crystal  space group  system  functional  remark  result
BiAlB<sub>2</sub>O<sub>6</sub>  C2  shear strain of +3.38% between the [100] and [010] directions  DFT (LDA)  doubtful  hole conductivity effective mass (directional harmonic mean) 1.944 m_0
RhCo<sub>3</sub>Ag  R3m  -  MACE-MPA-0 (machine-learned potential)  -  single-crystal elastic constant C44 58.46 GPa; isotropic Poisson ratio (VRH) 0.309; polycrystalline longitudinal sound velocity 5.285 km s⁻¹; transverse sound velocity v<sub>t</sub> of the polycrystalline aggregate 2.780 km s⁻¹; Debye temperature (elastic) 390.8 K
W<sub>4</sub>V<sub>3</sub>  R-3m  -  SevenNet-0 (machine-learned potential)  without LO-TO splitting  highest optical phonon frequency at Γ 230 1/cm
NaAgH<sub>2</sub>S<sub>2</sub>  Pm  -  DFT-r2SCAN  -  unit-cell edge length a 3.916 Å; b lattice parameter 4.484 Å; c-axis length 6.086 Å; density 3.070 g/cc; average nearest-neighbour interatomic distance 1.783 Å; lattice angle β of the conventional cell 94.36 degrees
ScIn3S6  R32  R32 order with 38% unlike pairs  DFT-r2SCAN  -  formation energy -1.1 eV per atom
Cs2PbCl4  C2/m  -  DFT-HSE06  -  calculated E<sub>gap</sub> 4.3 eV
AlAg<sub>2</sub>Cu<sub>5</sub>  C2/m  -  PET-OMat-S (machine-learned potential)  -  formation energy 0.0 eV per atom
Sc<sub>6</sub>SiC<sub>2</sub>I<sub>6</sub>  C2/m  -  r2SCAN+D3(BJ)  -  avg. NN distance at the Sc site (7 neighbors) 2.788 Å
Ga4Al4TeSe7  P3m1  -0.75% biaxial strain in the (0001) plane  PET-MAD-S 1.6+D3(BJ) (machine-learned potential)  -  volume 25 Å^3/atom
MnIr<sub>3</sub>Al<sub>2</sub>  P-3m1  at 20 gigapascals  DFT-r2SCAN  -  density of states within about 0.2 eV of the Fermi energy 0.319 states/eV per atom; near-E<sub>F</sub> spin polarization 71.69 %; largest local magnetic moment (spin contribution) 3.533 Bohr magnetons
CrCu5  C2/m  -  SevenNet-0 (machine-learned potential)  -  Debye temperature (elastic) 302.9 K
MoPt  Pmma  -1.5% biaxial strain in the (001) plane  PBEsol+DMFT  -  maximum PM-phase persistent d-shell moment 0.093 Bohr magnetons; max. instantaneous d moment 1.746 Bohr magnetons; quasiparticle mass enhancement 1/Z 1.082
Hf<sub>2</sub>Mn<sub>2</sub>Zn  Immm  -  SevenNet-l3i5 (machine-learned potential)  doubtful: it relaxed to a cell whose proportions differ from the given one's by over 8%; without LO-TO splitting  highest optical phonon frequency at Γ 395 1/cm
Zr<sub>4</sub>NO  I4<sub>1</sub>md  -  DFT-r2SCAN  -  volume 16 Å^3/atom
Nb<sub>2</sub>Pd<sub>4</sub>InGa  Pmmm  shear strain of +2.25% between the [001] and [100] directions  DFT (LDA)  -  density of states within about 0.2 eV of the Fermi energy 0.658 states/eV per atom
H<sub>4</sub>Hg<sub>2</sub>N<sub>2</sub>BrCl  Pmm2  (001)-plane biaxial strain: -1.2%  DFT-HSE06  -  unit-cell edge length a 4.453 Å; b lattice parameter 6.782 Å; c-axis length 5.395 Å; density 5.592 g/cc; average nearest-neighbour interatomic distance 1.527 Å; shortest H–X distance (X in the first shell) 1.022 Å
Sc<sub>6</sub>In<sub>2</sub>N  Fm-3m  (111)-plane biaxial strain: -1.5%  DFT-PBEsol  -  density of states within about 0.2 eV of the Fermi energy 0.858 states/eV per atom; E(ε) − E(0) 5.577 meV atom⁻¹; average in-plane stress (σ<sub>xx</sub> + σ<sub>yy</sub>)/2 (tensile > 0) -3.066 GPa
Co<sub>5</sub>PdNi<sub>2</sub>  R3m  -  SevenNet-l3i5 (machine-learned potential)  -  bulk modulus B<sub>0</sub> 175 GPa
Fe4Pt3Ni  C2/m  -  DFT-PBEsol  -  net magnetic moment μ 1.6 μB per atom
Nb4Mo  R-3m  -  DFT (LDA)  -  density of states within about 0.2 eV of the Fermi energy 1.072 states/eV per atom
UPtGa  P-62m  -  DFT-HSE06  -  density of states within about 0.2 eV of the Fermi energy 0.297 states/eV per atom; near-E<sub>F</sub> spin polarization 8.57 %; largest local magnetic moment (spin contribution) 1.981 Bohr magnetons
AsSe<sub>2</sub>  P-3m1  -  DFT-PBEsol  -  density of states within about 0.2 eV of the Fermi energy 0.660 states/eV per atom
W2RuCo2Si4  P3m1  -  OFR2  -  volume 14 Å^3/atom
monoclinic PbN3Cl  P21/m  -  DFT-r2SCAN  -  unit-cell edge length a 5.419 Å; b lattice parameter 4.240 Å; c-axis length 7.591 Å; density 5.520 g/cc; average nearest-neighbour interatomic distance 1.847 Å; lattice angle β of the conventional cell 100.9 degrees